Calculated properties

* MgO (100)/monoclinic Ga2O3 (100) stack: r2SCAN+rVV10 with HSE06 band edges valence band offset (MgO relative to Ga2O3) 0.508 eV, conduction band offset (MgO relative to Ga2O3) 3.03 eV
* SrSb2O6 (11-20) covered by ZrS2 (0001): r2SCAN+rVV10 work of separation per unit area 0.286 J/m^2, shortest interatomic distance across the interface 2.89 Å, interfacial dipole -0.195 eV
* MgF2 (100) contacted by Zr2Si (001): r2SCAN+rVV10 with HSE06 band edges (remark: this method failed a lab check: a barrier's change between two metals on one substrate) E_c − E_F at the interface 2.12 eV, E_F − E_v at the interface 7.51 eV
* Al2 Hg2 Ni4 Zn1 (space group I4/mmm, No. 139): DFT (PBEsol) net magnetic moment μ 0.0 μB/atom
* CoSi2 (110) covered by VIr3 (110), fit 2: r2SCAN+rVV10 work of separation per unit area 4.73 J/m^2, shortest interatomic distance across the interface 2.35 Å, work function difference (VIr3 minus CoSi2) -0.239 eV
* Si2N2O (010)/CaPtF6 (01-12) stack: r2SCAN+rVV10 with HSE06 band edges valence band offset (Si2N2O relative to CaPtF6) 0.452 eV, conduction band offset (Si2N2O relative to CaPtF6) 2.46 eV
* B6As (10-11) covered by cubic ZrO2 (110), fit 3: r2SCAN+rVV10 work of separation per unit area 1.25 J/m^2, shortest interatomic distance across the interface 1.38 Å, interfacial dipole -2.72 eV
* ZnO (10−10)/Pt (111) interface: r2SCAN+rVV10 (remark: this method failed a lab check: a work of adhesion's change between two substrates) interface separation energy 1.65 J/m^2, adhesion work (no more than twice the surface energy of the metal) 1.65 J/m^2, Young contact angle θ_Y 102 °
* Li2O (111) covered by CoAsS (120): r2SCAN+rVV10 work of separation per unit area 0.410 J/m^2, shortest interatomic distance across the interface 2.06 Å, interfacial dipole 1.65 eV
* Ge (110)/Bi2MgO6 (110) stack: r2SCAN+rVV10 with HSE06 band edges valence band offset (Ge relative to Bi2MgO6) 1.69 eV, conduction band offset (Ge relative to Bi2MgO6) 1.29 eV
* SiO2 (101) [P4_12_12] covered by AlPO4 (0001): r2SCAN+rVV10 shortest interatomic distance across the interface 1.66 Å, interfacial dipole -1.27 eV
* Fm-3m NaCl(100) on R-3m Ba3As2O8(01-12): r2SCAN+rVV10 with HSE06 band edges valence band offset (NaCl relative to Ba3As2O8) 0.116 eV, conduction band offset (NaCl relative to Ba3As2O8) 0.532 eV
* NaSbO3–BiAlO3 heterointerface on NdGaO3(001): a dielectric-dependent hybrid+SOC valence band offset (NaSbO3 relative to BiAlO3) -1.30 eV, calculated band gap of NaSbO3 3.60 eV, calculated band gap of BiAlO3 2.88 eV
* CdCl2 (0001)/ZnCN2 (110) stack: r2SCAN+rVV10 with HSE06 band edges valence band offset (CdCl2 relative to ZnCN2) -1.64 eV, conduction band offset (CdCl2 relative to ZnCN2) -1.70 eV
* PtS2 (0001) covered by Cu3Al (100): r2SCAN+rVV10 (remark: this method failed a lab check: work of separation) work of separation per unit area 1.15 J/m^2
* CaSb2O6 (10-12) covered by A15 W (100): r2SCAN+rVV10 shortest interatomic distance across the interface 1.93 Å, interfacial dipole 0.622 eV
* Os/In2AsP (110) Schottky contact: DFT (r2SCAN) specific interfacial energy 1.35 J/m^2
* Ge–Si heterointerface on Ge(110): HSE06+SOC conduction band offset (Si relative to Ge) -0.447 eV, valence band offset (Ge relative to Si) 0.576 eV, calculated band gap of Ge 0.716 eV, calculated band gap of Si 0.845 eV; vs expt.: the interface of Si with Ge: conduction band offset = 0.222 eV (in size, 298 K, n-Ge on p-Si heterojunction, capacitance-voltage), valence band offset = 0.81 eV (Ge's edge is the higher, strained Ge on (001) Si)
* LiCl (100) contacted by ScB12 (100): r2SCAN+rVV10 with HSE06 band edges (remark: this method failed a lab check: a barrier's change between two metals on one substrate) E_c − E_F at the interface 3.67 eV, E_F − E_v at the interface 4.23 eV
* single-layer MoSe2 contacted by Td-WTe2: r2SCAN+rVV10 with HSE06 band edges (remark: this method failed a lab check: a barrier's change between two contacts, against spectra) E_c − E_F at the interface 0.855 eV, E_F − E_v at the interface 0.950 eV
* Ir1 Mg1 Y1 (space group P-62m, No. 189), (10-10)-oriented surface: DFT (r2SCAN) work function φ 3.0 eV
* PbHfxGe1−xO3 (x = 0.25)–NaSbO3 heterointerface on Ba0.5Sr0.5TiO3(001): a dielectric-dependent hybrid+SOC valence band offset (PbHf0.25Ge0.75O3 relative to NaSbO3) 1.40 eV, calculated band gap of PbHf0.25Ge0.75O3 3.01 eV, calculated band gap of NaSbO3 2.95 eV
* Cu host with W solute: DFT (r2SCAN) d(SFE)/dc -0.229 mJ/m² per at.%, stacking fault energy of the pure metal 51.1 mJ/m², solute misfit volume 5.81 Å^3
* SrV2O6 (100) covered by MnPt (110): r2SCAN+rVV10 shortest interatomic distance across the interface 1.86 Å, interfacial dipole -1.94 eV
* B2 C4 Y1 (space group Ibam, No. 72): DFT (PBEsol) cell volume per atom 11 Å³ per atom
* BaZnO2 (10-10) covered by MgBr2 (0001): r2SCAN+rVV10 work of separation per unit area 0.254 J/m^2, shortest interatomic distance across the interface 2.90 Å, interfacial dipole -0.597 eV
* rhombohedral Al2O3 (01-12)/SiO2 (001) [P4_12_12] stack: r2SCAN+rVV10 with HSE06 band edges valence band offset (Al2O3 relative to SiO2) 0.513 eV, conduction band offset (Al2O3 relative to SiO2) 1.15 eV
* InAs (110)/Bi2O2Te (103) stack: r2SCAN+rVV10 with HSE06 band edges valence band offset (InAs relative to Bi2O2Te) -0.208 eV, conduction band offset (InAs relative to Bi2O2Te) -0.118 eV
* corundum-structured Al2O3 (01−12)/Cr (110) interface: r2SCAN+rVV10 interfacial distance 1.92 Å
* CdI2/BiOI heterobilayer: r2SCAN+rVV10 with HSE06 band edges conduction band offset (CdI2 relative to BiOI) 1.21 eV
* CdGeAs2 (101) covered by RuAl (110): r2SCAN+rVV10 shortest interatomic distance across the interface 2.40 Å, interfacial dipole 0.420 eV
* MgF2 (110)/YCuS2 (100) stack: r2SCAN+rVV10 with HSE06 band edges valence band offset (MgF2 relative to YCuS2) -5.40 eV, conduction band offset (MgF2 relative to YCuS2) 1.58 eV